DFT results

Experimentally, GeO2 (P42/mnm) has a density of 6.24 g/cm³ (tetragonal) and a cohesive energy of 340.9 kcal/mol (rutile). rutile GeO2 (P42/mnm) was studied in r2SCAN meta-GGA, where its density equals 6.22 g/cm³, its energy above competing phases equals -472 meV/atom and its cohesive energy equals 5.00 eV/atom.